Computed values

r²SCAN+rVV10 run on Mo(110) (clean surface), ethanethiol adsorbed, cell footprint 1.12 nm² finished: shortest adsorbate–surface S–Mo distance (S of the adsorbate, Mo of the surface) = 2.43 angstrom, total Bader charge of the adsorbed molecule = -0.21 e